Calculated properties

ZnCd₂Mg₃Se₆ (P3m1); HSE06; calculated Eg (direct): 2.120 eV
SnSr₄Te₅ (I4/mmm), +1.5% uniaxial strain parallel to [001]; evGW0@PBEsol; calculated Eg (direct): 1.268 eV
TiSi₃C₄ (P3m1); M08-HX; calculated Eg (direct): 4.420 eV
rhombohedral KNbO3 (R3m), +1% biaxial strain in the (10-10) plane; PBEsol; calculated Eg (direct): 2.911 eV
InAuBa₂O₄ (P4/mmm); r2SCAN; calculated Eg (direct): 2.272 eV
HfSH₂ (Pmn2₁), in the HfSeH₂ lattice; MVS; calculated Eg (direct): 0.689 eV
CdAg₂GeS₃Se (Cm); r2SCAN; calculated Eg (direct): 0.773 eV
MgCd3S2Te2 (P3m1); TASK; calculated Eg (direct): 1.426 eV